Calculated properties

1. luzonite Ga3AlAs4 (P-43m): DD-r2SCANH with spin-orbit coupling DD-r2SCANH minimum direct gap minus fundamental gap 0.00 eV
2. cubic Ti₄N₃ (titanium nitride) (Pm3̄m): r2SCAN crystal density 5.17 g/cm³, energy above the convex hull of competing phases 108 meV/atom, cohesive energy per atom 6.39 eV per atom, density of states at the Fermi level 0.61 per eV per atom
3. monoclinic BeSiAsP (Cc), Cu atom occupying a Si lattice site (Cu_Si): the study of a defect (r2SCAN, against HSE06's band edges, with one trapped carrier's self-interaction removed) defect formation enthalpy at mid-gap EF under the growth conditions most favourable to the defect 1.95 eV
4. La3IrGe2 (Pnma): PBEsol formation energy per atom -0.83 eV per atom
5. rhombohedral Sc₁₇B₃₆Sb(101̄4) surface (R3̄m): r2SCAN γ_surf 2.70 J m⁻²
6. monoclinic Bi₃SbS₆ (P2₁/m): r2SCAN+rVV10 cell volume per atom 25.9 A^3/atom
7. Ca2AlO3Br (P4/nmm): an estimate of Ce³⁺'s light (r2SCAN+U ΔSCF and a learned potential's force constants) estimated Ce³⁺ Stokes shift 0.19 eV, estimated bandwidth of each component of the Ce³⁺ emission doublet at room temperature 170 meV
8. LaWN3 (R3c): r2SCAN formation energy per atom -1.22 eV per atom